Fe$_{2}$Co$_{3}$Ni$_{4}$ in C2/m, no. 12, (100) slab, film thickness 10.0 Å / GGA-PBEsol / work function φ 4.56 eV
Hf6Al2N in Fm-3m, (111) surface, 10.0 Å film / GGA-PBEsol / DOS within ~0.2 eV of E$_{F}$ 1.079 states/eV per atom